First-principles data

formula	space group	case	theory	remark	top zone-centre optical mode [cm^-1]	experiment
Ga<sub>6</sub>Al<sub>2</sub>NP<sub>7</sub>	Pm, monoclinic	-	MACE-MPA-0+D3(BJ) (machine-learned potential)	without LO-TO splitting	486	-
SeS<sub>2</sub> (selenium disulfide)	C2, monoclinic	(010) in-plane biaxial strain of -1%	PBE+D3(BJ)	without LO-TO splitting	437	-
ordered In<sub>0.5</sub>Ga<sub>0.5</sub>Se	P4/mmm, tetragonal	-	PET-OMAD-S (machine-learned potential)	without LO-TO splitting	155	-
AlBN<sub>2</sub>	R3m, rhombohedral	(0001) in-plane biaxial strain of +1%	PBEsol	without LO-TO splitting	1020	-
In<sub>2</sub>O (indium(I) oxide)	Pn-3m, cubic	-	PBE	without LO-TO splitting	257	-
Cu2O	Pn-3m	-	revPBE+D3	without LO-TO splitting	619	highest zone-centre phonon 79 meV, or 637 cm⁻¹ (Γ4- (Γ15-) mode)
B2NAs	P-4m2	+1% biaxial strain in the (110) plane	GFN1-xTB (tight binding)	without LO-TO splitting	840	-
TiGe	F-43m, cubic	-	PBEsol	without LO-TO splitting	248	-